Computed values

SnMgGe2N4 (space group Cm), +1.2% isotropic strain within the (001) plane; PBE; calculated lowest direct band-gap energy E_dir 1.566 eV
ordered In0.5Ga0.5Se, sheet; optB88-vdW; calculated lowest direct band-gap energy E_dir 1.659 eV
Ag3PS3 (space group R3c), constrained to the Ag3AsS3 lattice; HSE06@PBE; calculated lowest direct band-gap energy E_dir 2.701 eV
InLi3O2 (space group R-3m), pressure: 7.5 GPa; HSE03; calculated lowest direct band-gap energy E_dir 1.609 eV
Cu6SnMoS8 (space group Pm), +1% isotropic strain within the (001) plane; PBE0; calculated lowest direct band-gap energy E_dir 1.742 eV
Sn2GeSiO6 (space group R3); LDA; calculated lowest direct band-gap energy E_dir 2.988 eV
SnGe2O6 (space group C222), constrained to the Ti2SnO6 lattice; HSE06; calculated lowest direct band-gap energy E_dir 3.373 eV
PbHfTa2Se8 (space group Cm); r2SCAN; calculated lowest direct band-gap energy E_dir 0.814 eV
BaAl2ZrO6 (space group R32), pressure: 12 GPa; PBE; calculated lowest direct band-gap energy E_dir 3.125 eV
YScTa2O8 (space group P2), -1.6% uniaxial strain along [010]; mBJ; calculated lowest direct band-gap energy E_dir 5.396 eV
AlPO4 (space group I-4), +1.2% uniaxial strain parallel to [110]; revPBE; calculated lowest direct band-gap energy E_dir 5.959 eV
HfSnS4 (space group P-3m1); HSE06; calculated lowest direct band-gap energy E_dir 2.462 eV
ordered Sn0.5Si0.5O2 (space group P2), +1% isotropic strain within the (001) plane; PBEsol; calculated lowest direct band-gap energy E_dir 2.687 eV
TaSbO5 (space group I4mm), pressure: 7.5 GPa; HSE06@PBE; calculated lowest direct band-gap energy E_dir 4.009 eV
GeBi2Sb2Te7 (space group P3m1); GW (G0W0@PBEsol) (remark: doubtful: the step to a band edge, which was taken from another method's bands, may not hold here); calculated lowest direct band-gap energy E_dir 0.395 eV
Al2PAs (space group R3m), +1.5% uniaxial strain along [11-20]; GW (G0W0@PBE); calculated lowest direct band-gap energy E_dir 2.825 eV